Calculated properties

1. rhombohedral TiNb₃O₆ (R3̄), (101̄1) face, O-terminated, with O and Nb beneath, from the bulk band edges: HSE06 IP 4.99 eV
2. Ag3AsSe3 (R3c), (11-20) surface, ending in Ag over AgSe, from the bulk band edges: r²SCAN IP 4.82 eV
3. double perovskite Ba₂ScNbO₆, (100) face, Ba₂O₂-terminated, with ScNbO₄ beneath, from the bulk band edges: r²SCAN IP 3.85 eV
4. tetragonal MgNi₂O₄ (I4₁/a), (101) face, terminated by 2 O, with Mg beneath, from the bulk band edges: r²SCAN IP 6.47 eV
5. triclinic CuGeF₆ (P1̄), (010) face, F-terminated, with 2 F beneath, from the bulk band edges: r²SCAN IP 8.65 eV
6. C7H6AgF3N4O3S (P21), (100) surface, ending in CO over F, from the bulk band edges: r2SCAN+rVV10 IP 5.41 eV
7. orthorhombic SrGeOSe₂ (P2₁2₁2₁), (001) face, Se-terminated, with Sr beneath, from the bulk band edges: r²SCAN IP 5.58 eV
8. monoclinic bismuth sulfide (C2/m), (201̄) face, S-terminated, with S and 2 Bi beneath, from the bulk band edges: HSE06 IP 6.24 eV
9. Sc3WO7 (C2221), (110) surface, ending in half a plane of O over 2 O and 2 Sc, from the bulk band edges: r2SCAN+U IP 5.36 eV
10. Cu2CdGeSe2S2 (Fmm2), (111) surface, ending in half a plane of Cd over S, from the bulk band edges: r²SCAN IP 5.29 eV
11. cubic Zn₄P₆N₁₂S (I4̄3m), (100) face, terminated by a half layer of P, with 2 Zn beneath, from the bulk band edges: HSE06 IP 7.27 eV
12. monoclinic barium azide (P2₁/m), (011) face, terminated by 4 N, with N beneath, from the bulk band edges: r²SCAN IP 6.31 eV